When Pd6CuAg2 in Fmmm is calculated with r²SCAN, the copper electric field gradient (V_zz) is -0.48 ×10²¹ V/m², the EFG asymmetry (Cu) is 0.31, the magnitude of the Cu quadrupole coupling constant is 2.56 MHz, the frequency of the uppermost Cu NQR line is 1.30 MHz, the silver electric field gradient (V_zz) is -2.03 ×10²¹ V/m² and the EFG asymmetry (Ag) is 0.11.

We ran r2SCAN+rVV10 on indium monoarsenide in P42/mnm and found that its indium electric field gradient (V_zz) is 5.21 ×10²¹ V/m², its EFG asymmetry (In) is 0.04, its magnitude of the In quadrupole coupling constant is 97.2 MHz, its frequency of the uppermost In NQR line is 16.2 MHz, its arsenic electric field gradient (V_zz) is 0.91 ×10²¹ V/m² and its EFG asymmetry (As) is 0.69.

We ran r2SCAN+rVV10 on Fr2PdTe2 in Immm and found that its francium electric field gradient (V_zz) is 18.6 ×10²¹ V/m², its EFG asymmetry (Fr) is 0.55, its tellurium electric field gradient (V_zz) is -31.6 ×10²¹ V/m² and its EFG asymmetry (Te) is 0.00.

When C10H18MnN2O8 in P21/c is calculated with r2SCAN+rVV10, the nitrogen electric field gradient (V_zz) is -7.16 ×10²¹ V/m², the EFG asymmetry (N) is 0.10, the magnitude of the N quadrupole coupling constant is 3.54 MHz, the frequency of the uppermost N NQR line is 2.74 MHz, the manganese electric field gradient (V_zz) is -2.25 ×10²¹ V/m² and the EFG asymmetry (Mn) is 0.43.

When Ti8MoBi2 in C2/m is calculated with r²SCAN, the molybdenum electric field gradient (V_zz) is -19.4 ×10²¹ V/m², the EFG asymmetry (Mo) is 0.38, the magnitude of the Mo quadrupole coupling constant is 10.3 MHz, the frequency of the uppermost Mo NQR line is 3.02 MHz, the bismuth electric field gradient (V_zz) is -14.2 ×10²¹ V/m² and the EFG asymmetry (Bi) is 0.36.

When BaTa2As2 in I4/mmm is calculated with r²SCAN, the barium electric field gradient (V_zz) is -9.81 ×10²¹ V/m², the EFG asymmetry (Ba) is 0.00, the magnitude of the Ba quadrupole coupling constant is 56.0 MHz, the frequency of the uppermost Ba NQR line is 28.0 MHz, the tantalum electric field gradient (V_zz) is 20.0 ×10²¹ V/m² and the EFG asymmetry (Ta) is 0.00.

We ran r²SCAN on KTlSeO4 in Cmcm and found that its potassium electric field gradient (V_zz) is 0.46 ×10²¹ V/m², its EFG asymmetry (K) is 0.23, its magnitude of the K quadrupole coupling constant is 0.668 MHz, its frequency of the uppermost K NQR line is 0.337 MHz, its thallium electric field gradient (V_zz) is 7.42 ×10²¹ V/m² and its EFG asymmetry (Tl) is 0.13.

When Sc3Pd4 in R-3 is calculated with r²SCAN, the scandium electric field gradient (V_zz) is -1.44 ×10²¹ V/m², the EFG asymmetry (Sc) is 0.41, the magnitude of the Sc quadrupole coupling constant is 7.66 MHz and the frequency of the uppermost Sc NQR line is 1.61 MHz.

When TlAg4F7 in P-1 is calculated with r²SCAN, the thallium electric field gradient (V_zz) is 11.9 ×10²¹ V/m² and the EFG asymmetry (Tl) is 0.36.

We ran r²SCAN on CaZnAl3 in I4mm and found that its calcium electric field gradient (V_zz) is 1.12 ×10²¹ V/m², its EFG asymmetry (Ca) is 0.00, its magnitude of the Ca quadrupole coupling constant is 1.11 MHz, its frequency of the uppermost Ca NQR line is 0.238 MHz, its zinc electric field gradient (V_zz) is -2.92 ×10²¹ V/m² and its EFG asymmetry (Zn) is 0.00.

We ran r²SCAN on Hf2TiNi3PdAs4 in Pm and found that its titanium electric field gradient (V_zz) is -1.68 ×10²¹ V/m², its EFG asymmetry (Ti) is 0.69, its magnitude of the Ti quadrupole coupling constant is 10.1 MHz and its frequency of the uppermost Ti NQR line is 2.05 MHz.

When YIn2Ga in P4/mmm is calculated with r²SCAN, the gallium electric field gradient (V_zz) is 7.92 ×10²¹ V/m², the EFG asymmetry (Ga) is 0.00, the magnitude of the Ga quadrupole coupling constant is 32.8 MHz and the frequency of the uppermost Ga NQR line is 16.4 MHz.

When chalcopyrite magnesium germanium diphosphide is calculated with r²SCAN, the magnesium electric field gradient (V_zz) is 1.05 ×10²¹ V/m², the EFG asymmetry (Mg) is 0.00, the magnitude of the Mg quadrupole coupling constant is 5.06 MHz, the frequency of the uppermost Mg NQR line is 1.52 MHz, the germanium electric field gradient (V_zz) is 0.50 ×10²¹ V/m² and the EFG asymmetry (Ge) is 0.00.

When Zr3TiCu2 in P4/mmm is calculated with r²SCAN, the titanium electric field gradient (V_zz) is 1.12 ×10²¹ V/m², the EFG asymmetry (Ti) is 0.00, the magnitude of the Ti quadrupole coupling constant is 6.70 MHz, the frequency of the uppermost Ti NQR line is 1.44 MHz, the copper electric field gradient (V_zz) is -1.40 ×10²¹ V/m² and the EFG asymmetry (Cu) is 0.00.

We ran r2SCAN+rVV10 on K2Li2NpSe4 in C2/m and found that its potassium electric field gradient (V_zz) is -0.53 ×10²¹ V/m², its EFG asymmetry (K) is 0.17, its magnitude of the K quadrupole coupling constant is 0.779 MHz, its frequency of the uppermost K NQR line is 0.391 MHz, its lithium electric field gradient (V_zz) is -0.03 ×10²¹ V/m² and its EFG asymmetry (Li) is 0.41.

We ran r²SCAN on PdCuIn4 in I422 and found that its palladium electric field gradient (V_zz) is -4.06 ×10²¹ V/m², its EFG asymmetry (Pd) is 0.00, its magnitude of the Pd quadrupole coupling constant is 64.9 MHz, its frequency of the uppermost Pd NQR line is 19.5 MHz, its copper electric field gradient (V_zz) is -3.86 ×10²¹ V/m² and its EFG asymmetry (Cu) is 0.00.

When Cu2GeSeS2 in Imm2 is calculated with r²SCAN, the copper electric field gradient (V_zz) is 3.22 ×10²¹ V/m², the EFG asymmetry (Cu) is 0.16, the magnitude of the Cu quadrupole coupling constant is 17.1 MHz, the frequency of the uppermost Cu NQR line is 8.60 MHz, the germanium electric field gradient (V_zz) is -6.84 ×10²¹ V/m² and the EFG asymmetry (Ge) is 0.55.

We ran r²SCAN on Ca2Pd4GeSi3 in P-4m2 and found that its calcium electric field gradient (V_zz) is 1.02 ×10²¹ V/m², its EFG asymmetry (Ca) is 0.17, its magnitude of the Ca quadrupole coupling constant is 1.00 MHz, its frequency of the uppermost Ca NQR line is 0.214 MHz, its germanium electric field gradient (V_zz) is -10.0 ×10²¹ V/m² and its EFG asymmetry (Ge) is 0.00.

When CaPb2UO6 in P21/c is calculated with r²SCAN, the calcium electric field gradient (V_zz) is -2.30 ×10²¹ V/m², the EFG asymmetry (Ca) is 0.76, the magnitude of the Ca quadrupole coupling constant is 2.27 MHz, the frequency of the uppermost Ca NQR line is 0.457 MHz, the lead electric field gradient (V_zz) is -13.7 ×10²¹ V/m² and the EFG asymmetry (Pb) is 0.15.

We ran r²SCAN on CaNi2Si2 in P4/nmm and found that its calcium electric field gradient (V_zz) is 1.06 ×10²¹ V/m², its EFG asymmetry (Ca) is 0.00, its magnitude of the Ca quadrupole coupling constant is 1.05 MHz and its frequency of the uppermost Ca NQR line is 0.224 MHz.

We ran r²SCAN on NaLi2CuS2 in Ibam and found that its sodium electric field gradient (V_zz) is -0.108 ×10²¹ V/m², its EFG asymmetry (Na) is 0.16, its magnitude of the Na quadrupole coupling constant is 0.273 MHz, its frequency of the uppermost Na NQR line is 0.137 MHz, its lithium electric field gradient (V_zz) is -0.112 ×10²¹ V/m² and its EFG asymmetry (Li) is 0.04.

When Ti3NbZn in C2/m is calculated with r²SCAN, the niobium electric field gradient (V_zz) is 3.02 ×10²¹ V/m², the EFG asymmetry (Nb) is 0.85, the magnitude of the Nb quadrupole coupling constant is 23.3 MHz, the frequency of the uppermost Nb NQR line is 3.65 MHz, the zinc electric field gradient (V_zz) is -1.85 ×10²¹ V/m² and the EFG asymmetry (Zn) is 0.92.

When C6H6N4NiS2 in P212121 is calculated with r2SCAN+rVV10, the nickel electric field gradient (V_zz) is 4.84 ×10²¹ V/m², the EFG asymmetry (Ni) is 0.06, the magnitude of the Ni quadrupole coupling constant is 19.0 MHz and the frequency of the uppermost Ni NQR line is 9.49 MHz.

When tellurium disulfide in C2 is calculated with r2SCAN+rVV10, the tellurium electric field gradient (V_zz) is -103 ×10²¹ V/m², the EFG asymmetry (Te) is 0.21, the sulfur electric field gradient (V_zz) is -20.7 ×10²¹ V/m², the EFG asymmetry (S) is 0.78, the magnitude of the S quadrupole coupling constant is 34.8 MHz and the frequency of the uppermost S NQR line is 19.1 MHz.

We ran r²SCAN on NiRh2Ir9 in P4/mmm and found that its nickel electric field gradient (V_zz) is -0.45 ×10²¹ V/m², its EFG asymmetry (Ni) is 0.00, its magnitude of the Ni quadrupole coupling constant is 1.75 MHz, its frequency of the uppermost Ni NQR line is 0.873 MHz, its rhodium electric field gradient (V_zz) is 0.22 ×10²¹ V/m² and its EFG asymmetry (Rh) is 0.00.

When MnNpO4(OH)2 in P-1 is calculated with r2SCAN+U, the manganese electric field gradient (V_zz) is 2.17 ×10²¹ V/m², the EFG asymmetry (Mn) is 0.53, the magnitude of the Mn quadrupole coupling constant is 17.3 MHz, the frequency of the uppermost Mn NQR line is 4.95 MHz, the hydrogen electric field gradient (V_zz) is 4.07 ×10²¹ V/m² and the EFG asymmetry (H) is 0.08.

We ran r²SCAN on BaSr5Zn6 in Cmmm and found that its barium electric field gradient (V_zz) is 0.82 ×10²¹ V/m², its EFG asymmetry (Ba) is 0.76, its magnitude of the Ba quadrupole coupling constant is 4.66 MHz and its frequency of the uppermost Ba NQR line is 2.55 MHz.

We ran r²SCAN on Ni2CuGa2 in P4/mbm and found that its nickel electric field gradient (V_zz) is -1.49 ×10²¹ V/m², its EFG asymmetry (Ni) is 0.57, its magnitude of the Ni quadrupole coupling constant is 5.82 MHz, its frequency of the uppermost Ni NQR line is 3.07 MHz, its copper electric field gradient (V_zz) is -0.96 ×10²¹ V/m² and its EFG asymmetry (Cu) is 0.00.

When Rb2Cd2Te2S in C2/m is calculated with r2SCAN+rVV10, the tellurium electric field gradient (V_zz) is -13.5 ×10²¹ V/m², the EFG asymmetry (Te) is 0.61, the sulfur electric field gradient (V_zz) is 13.5 ×10²¹ V/m², the EFG asymmetry (S) is 0.06, the magnitude of the S quadrupole coupling constant is 22.6 MHz and the frequency of the uppermost S NQR line is 11.3 MHz.

We ran r2SCAN+rVV10 on C2H5N4O3PZn in P21/c and found that its zinc electric field gradient (V_zz) is -2.99 ×10²¹ V/m², its EFG asymmetry (Zn) is 0.93, its magnitude of the Zn quadrupole coupling constant is 8.81 MHz, its frequency of the uppermost Zn NQR line is 2.36 MHz, its phosphorus electric field gradient (V_zz) is -1.45 ×10²¹ V/m² and its EFG asymmetry (P) is 0.76.

When YScIr in P-62m is calculated with r²SCAN, the yttrium electric field gradient (V_zz) is 2.85 ×10²¹ V/m², the EFG asymmetry (Y) is 0.76, the scandium electric field gradient (V_zz) is -1.58 ×10²¹ V/m², the EFG asymmetry (Sc) is 0.46, the magnitude of the Sc quadrupole coupling constant is 8.40 MHz and the frequency of the uppermost Sc NQR line is 1.76 MHz.

We ran r²SCAN on InAl5 in C2/m and found that its indium electric field gradient (V_zz) is -2.39 ×10²¹ V/m², its EFG asymmetry (In) is 0.08, its magnitude of the In quadrupole coupling constant is 44.6 MHz and its frequency of the uppermost In NQR line is 7.43 MHz.